DFT results

Compound	Case	Theory	Remark	Energy relative to adsorbed H [eV]
interstitial H atom beneath the NiAl(100) surface with Al termination	weakest-bound H at 10.6 atoms/nm² (7/cell), most stable site at 2.15–4.3 Å depth, others still adsorbed	BEEF-vdW on rescaled rev-vdW-DF2 geometries	the same calculation in rev-vdW-DF2 missed its lab check on pure metals	1.01
subsurface interstitial H under the Si-terminated hexagonal MoSi2(10-11) surface	the most weakly bound atom of an adsorbed layer of 9.8 H atoms/nm² (7 per cell), with the others left on the surface, most stable site 2.15 to 4.3 Å deep	rev-vdW-DF2	this method missed its lab check on pure metals	1.32
H at a subsurface interstitial position under TiN(100)	most stable subsurface site within 2.15 Å of the surface, 1.4 H per nm²	r2SCAN+rVV10 on rescaled rev-vdW-DF2 geometries	the same calculation in rev-vdW-DF2 missed its lab check on pure metals; reference state: run without spin, though it may be magnetic	2.00
interstitial H in the Rh(100) subsurface	weakest-bound H at 10.4 atoms/nm² (6/cell), most stable site at 2.15–4.3 Å depth, others still adsorbed	r2SCAN+rVV10 on rescaled rev-vdW-DF2 geometries	the same calculation in rev-vdW-DF2 missed its lab check on pure metals	0.83
interstitial H in the Mo(111) subsurface	H areal density 1.9 nm⁻², energetically preferred site between 2.15 and 4.3 Å deep	r2SCAN+rVV10 on rescaled rev-vdW-DF2 geometries	the same calculation in rev-vdW-DF2 missed its lab check on pure metals	1.12